{"compound": "Nb2LiNaO6", "space_group": "R3, #146", "system": "external pressure of 2 GPa", "method": "HSE06@PBE", "calculated E_g [eV]": 5.10}
{"compound": "PdPtFe2", "space_group": "I4/mmm, #139", "method": "PBEsol", "density of states within about 0.2 eV of the Fermi energy [states/eV per atom]": 0.638, "avg. Fermi velocity v_F [10⁵ m/s]": 4.433, "electron spin polarization in an energy window around E_F [%]": -44.55, "maximum local spin moment [μ_B]": 2.872}